formula & space group & method & remark & net spin moment [μ_B/atom] \\
\hline
Ga$_2$MgSiN$_4$ & Pmn2$_1$ & HSE06+D3 & - & 0.00 \\
Ta$_2$CrS$_6$ & P$\bar{3}$1m & r2SCAN+rVV10 & - & 0.22 \\
Ti5CuSn3 & P63/mcm & r2SCAN & - & 0.26 \\
SiSeS & P2$_1$/c & r2SCAN+rVV10 & - & 0.00 \\
MgSr$_3$Si$_2$O$_8$ & C2/c & r2SCAN+rVV10 & - & 0.00 \\
HgLa$_3$O & Imma & r2SCAN+rVV10 & - & 0.00 \\
ordered BeSe$_{0.5}$S$_{0.5}$ & P$\bar{4}$m2 & r2SCANh & - & 0.00 \\
Mg$_3$Si$_2$ & P4/mbm & revTPSS & - & 0.00 \\
AlMo$_3$V$_4$ & P4/mmm & r2SCAN & - & 0.00 \\
PtLa$_8$Ba$_3$F$_{32}$ & P1 & PBE0 & - & 0.00 \\
alpha-BeSO$_4$ & - & r2SCAN+rVV10 & - & 0.00 \\
Sn$_2$Ti$_6$P & P$\bar{6}$2m & r2SCAN & - & 0.00 \\
NdCaTe$_2$ & P4/nmm & r2SCAN+rVV10 & 4f moments left out & 0.00 \\
Cs2Mn3S4 & Ibam & r2SCAN+U & - & 0.00 \\
orthorhombic NdNiIn$_4$ & Cmcm, No. 63 & r2SCAN & 4f moments left out & 0.00 \\
Pt$_4$Mg$_3$Li & P4/mmm & r2SCAN & - & 0.00 \\